First-principles data

Calculations on the reaction Na-O + H2 → Na-H + H-O of one molecule with one Na-O bond in Na2Si2O5 in non-crystalline form (at one 2.41 Å bond picked for a low transition state, with the attacked Na bonded to 4 O, and the leaving O to 1 Si and 4 Na at angles of 76°, 89°, 112° and 137° to the bond) with r2SCAN+rVV10 (remark: a learned potential made the glass; other bonds change too) yield a ZPE correction to the TS energy (relative to the gas-phase molecule and the empty glass) of 0.15 eV and a ZPE(products) − ZPE(free reactant molecule) − ZPE(empty glass) of 0.18 eV.
With r2SCAN+rVV10, we obtain for the band of the C-C stretch of CH bonded to two C and Co (the lower in wavenumber of 2 such; one mode per cell) at the reacting site after the step CoCp(CO)2 → Co(C5H5)(CO)* + CO* on clean Ir(111) surface (in-plane cell area of 1.0 nm²) (remark: the product may have lower forms) a mean bond distance of the stretching bonds of 1.425 Å and a bond-projected interatomic force constant in Cartesian coordinates of 27.9 eV/Å².
With r2SCAN+rVV10, we obtain for the band of the bend of SH bonded to Zn (one mode per cell) at the reacting site before the step S-H* + MoO2Cl2 → S-MoO2Cl* + HCl on zincblende ZnS(110) surface with one H2S adsorbed per surface Zn atom and 1/3 of the molecules dissociated to SH + H (in-plane cell area of 1.2 nm²) a harmonic frequency of 575 1/cm and a harmonic wavenumber with deuterium substituted for hydrogen of 417 1/cm.
Calculations on adsorbed atomic F on the (111) surface of aluminium (Fm-3m) (unreconstructed vicinal (332), close-packed B-type steps (triangular microfacet), terrace width 13.1 Å, one F per 8.5 Å of step length, F at a step site bound to 2 step-edge Al) with RPBE on rescaled PBEsol geometries (remark: not checked against measurements) yield a relative energy ΔE with respect to the most favorable terrace site of -0.14 eV.